{"compound": "Ga₂Au₂Sn", "space_group": "P3m1", "method": "PET-MAD-S 1.6 (machine-learned potential)", "C44 [GPa]": 4.04, "polycrystalline Poisson's ratio ν (Hill average)": 0.471, "speed of sound (longitudinal, polycrystalline) [km/s]": 2.821, "vt (polycrystal) [km/s]": 0.656, "θD from the mean sound velocity [K]": 80.45}
{"compound": "Al2Ti2O7", "space_group": "C2/m", "method": "GGA-PBEsol", "calculated band-gap energy [eV]": 2.95}
{"compound": "ZrTaHf₆", "space_group": "Amm2", "method": "r²SCAN", "density of states N(E) averaged over approximately EF ± 0.2 eV [states/eV per atom]": 0.868, "shear modulus (VRH average) [GPa]": 38.01, "Young's modulus E in the Hill approximation [GPa]": 102.5, "polycrystalline Poisson's ratio ν (Hill average)": 0.348, "speed of sound (longitudinal, polycrystalline) [km/s]": 3.578, "vt (polycrystal) [km/s]": 1.727}
{"compound": "MgScSn₆", "space_group": "P4/mmm", "method": "r²SCAN", "incompressibility [GPa]": 59}